Computed values

## aluminium oxybromide (P21/c)
HSE06 results
computed smallest direct gap: 4.81 eV

## Ba3Pb5S8 (P1)
r2SCAN+rVV10 results
computed smallest direct gap: 1.56 eV

## NaBiZn2Te4 (P-3m1)
HSE06 results
computed bandgap: 1.76 eV

## Cs2SiOS2 (C2/m)
r2SCAN+rVV10 results
frequency of the highest optical mode at q = 0 neglecting LO–TO splitting: 808 cm^-1
position of the strongest Raman peak between 120 and 400 cm⁻¹: 365 cm^-1
Raman scattering efficiency of the strongest peak in the 120–400 cm⁻¹ range: 86.8 10⁻⁹ per cm and steradian
total Raman dS/dΩ (non-LO modes, 120–400 cm⁻¹): 214.7 10⁻⁹ per cm and steradian
fraction of the full spectrum's integrated Raman intensity due to the strongest line from 120 to 400 cm⁻¹: 30 %